First-principles data

- the reaction Ir(chd)* + O* → Ir(cyclo[CH2CHCHCHCHCH])* + OH* on Ir(111), chd: 1,3-cyclohexadiene: optB88-vdW//rev-vdW-DF2 (remark: the same calculation in rev-vdW-DF2 missed its lab check) activation energy Ea (reference: reactants adsorbed separately) 1.17 eV
- reaction RhCp(CO)2* + H* → Rh(CO)2* + CpH* on Rh(111): r2SCAN+rVV10//rev-vdW-DF2 (remark: the same calculation in rev-vdW-DF2 missed its lab check; the path may rise further; only an estimate, as no saddle converged; the slab's lower magnetic state isn't used) activation energy Ea (reference: reactants adsorbed separately) 0.42 eV
- *RuCl₂(CO)₃ + *Al → *RuCl(CO)₃ + *AlCl on Ru(0001): rev-vdW-DF2 (remark: this method missed its lab check) activation energy Ea (reference: reactants adsorbed separately) 0.27 eV
- the reaction MoOF4* + B* → MoOF3* + BF* on Mo(110): rev-vdW-DF2 (remark: this method missed its lab check) activation energy Ea (reference: reactants adsorbed separately) 0.65 eV